Simulation summary

With r2SCAN with HSE06 band edges, we obtain for Ge(110) with a Ni2In overlayer (remark: this method failed its lab check) an electron barrier of 0.52 eV and a hole barrier of 0.13 eV.

Calculations on a film of β-Ta2N(11-2-1) on InSe(0001) [P-6m2] with r2SCAN+rVV10 with HSE06 band edges (remark: this method failed a lab check: a barrier's change between two metals on one substrate) yield an electron barrier of 0.68 eV and a hole barrier of 0.43 eV.

Calculations on a film of rhombohedral PdCoO2(0001) on cubic ZnS(111)A with r2SCAN+rVV10 with HSE06 band edges (remark: this method failed a lab check: a barrier's change between two metals on one substrate) yield an electron barrier of 0.97 eV and a hole barrier of 2.44 eV.

With r2SCAN+rVV10 with HSE06 band edges, we obtain for the Rh(111)/rock salt-structured KBr(110) interface an electron barrier of 2.37 eV.

Calculations on P-3m1 Ag2F(10-10) on Pnnm FeP2(001) with r2SCAN+rVV10 with HSE06 band edges (remark: this method failed a lab check: a barrier's change between two metals on one substrate) yield an electron barrier of 0.57 eV and a hole barrier of 1.05 eV.

With r2SCAN meta-GGA, we obtain for In_(Ge,Si) at the NiSi0.5Ge0.5(10-1)/Si0.5Ge0.5(111) interface (sheet concentration of 1.88×10¹⁴ atoms/cm²) (remark: an idealized interface; this method failed its lab check) an electron barrier of 0.45 eV and a hole barrier of 0.15 eV.

With r2SCAN with HSE06 band edges, we obtain for 6H-SiC(000-1) with a HfZn2 overlayer (remark: this method failed its lab check) an electron barrier of 0.31 eV and a hole barrier of 2.60 eV.

With r2SCAN+rVV10 with HSE06 band edges, we obtain for the Mo(110)/wurtzite-structured BeO(10−10) interface an electron barrier of 5.09 eV.

Calculations on AlP(110) with an Au3Zn overlayer with r2SCAN with HSE06 band edges (remark: this method failed its lab check) yield an electron barrier of 1.00 eV and a hole barrier of 1.26 eV.

Calculations on In2AsP(110) with a Sc3RuC4 overlayer with r2SCAN with HSE06 band edges (remark: this method failed its lab check) yield an electron barrier of -0.55 eV and a hole barrier of 1.30 eV.

Calculations on a film of tetragonal V5Si3(101) on paraelectric BaAl2O4(0001) with r2SCAN+rVV10 with HSE06 band edges (remark: this method failed a lab check: a barrier's change between two metals on one substrate) yield an electron barrier of 1.39 eV and a hole barrier of 4.25 eV.

With r2SCAN+rVV10 with HSE06 band edges, we obtain for a film of cubic YIr2(111) on monoclinic SrAl4O7(100) (remark: this method failed a lab check: a barrier's change between two metals on one substrate) an electron barrier of 1.94 eV and a hole barrier of 3.66 eV.